- the reactant complex of the gas-phase reaction Mo(cyclo[CH2CHCHCHCHCHCH])(CO)2 + Si(OH)(NH2)3 → MoH(cyclo[CH2CHCHCHCHCHCH])(OSi(NH2)3)(CO)2, singlet; second reactant: a molecular model of a silanol on nitride; surface modeled: silicon nitride: ωB97X-D3(BJ) Mo–H separation for the bond created by the reaction 3.66 Å, Mayer bond order (MBO) of the Mo–H bond created during the reaction 0.00, Mo–O separation for the bond created by the reaction 3.91 Å
- the transition state of the gas-phase protolysis MoHCp(CO)3 + N2H4 → Mo(NH2NH)Cp(CO)3 + H2, singlet path: ωB97X-D3(BJ) d(Mo–H) of the breaking bond 1.88 Å, Mayer bond order of the breaking Mo–H bond 0.44, d(H–N) of the breaking bond 1.53 Å, Mayer bond order of the breaking H–N bond 0.24, Mo-N distance (forming bond) 2.06 Å, Mayer bond order (MBO) of the Mo–N bond being formed 0.69
- the gas-phase reaction MoH2Cp2 + Si(NH2)(OSiH3)3 → MoH(NHSi(OSiH3)3)Cp2 + H2, second reactant: a molecular model of an amino group on oxide; surface modeled: silicon oxynitride: ωB97X-D3(BJ) r(Mo–H) of the reacting bond in the first reactant 1.67 Å, Mayer's bond order for the reacting molybdenum-hydrogen bond in the first-listed reactant 0.84, net charge on the Mo atom in reactant 1 by Hirshfeld partitioning 0.35 e, second reactant's reacting H–N bond length 1.01 Å, Mayer bond order (MBO) of the reactive H–N bond in the second reactant 0.93